{"compound": "HfMoSi", "space_group": "Pnma, no. 62", "method": "r²SCAN", "remark": "doubtful: it includes the strain energy of another functional's geometry", "formation energy [eV per atom]": -0.74}
{"compound": "La2Ru2I", "space_group": "P6_3/mmc, no. 194", "method": "PBE", "formation energy [eV per atom]": -0.65}